{"formula": "ZnSiSbAs", "sg": "I2₁2₁2₁", "xc": "r²SCAN+rVV10", "E_form [eV atom⁻¹]": -0.1}
{"formula": "FrAlSi₂O₆", "sg": "C222₁", "xc": "r2SCAN meta-GGA", "E_form [eV atom⁻¹]": -3.0}
{"formula": "Tl₂HgGeTe₄", "sg": "I4̄2m", "xc": "r²SCAN+rVV10", "density [g cm⁻³]": 7.84, "energy above the lowest-energy combination of other phases [meV atom⁻¹]": -15, "cohesive energy per atom [eV atom⁻¹]": 2.68}
{"formula": "CaTe₃", "sg": "Im3̄m", "case": "species: O2", "xc": "r²SCAN+rVV10", "energy released on O₂ uptake [eV per molecule]": 5.41, "first-step O₂ uptake by mass [%]": 3.8}
{"formula": "Ca₇H₁₂Cl₂", "sg": "P6̄", "xc": "r2SCAN meta-GGA", "net magnetization [Bohr magnetons per atom]": 0.0}
{"formula": "Li₂PtGa", "sg": "F4̄3m", "xc": "r2SCAN meta-GGA", "minimum over directions of the r2SCAN phonon-limited resistivity ρ at room temperature [micro-ohm cm]": 8.71}
{"formula": "ScAl2BC2O2", "sg": "P-3m1", "xc": "r2SCAN meta-GGA", "E_form [eV atom⁻¹]": -1.7}
{"formula": "HfNF", "sg": "Pmmn", "xc": "HSE06 hybrid DFT", "theoretical band gap [eV]": 3.5}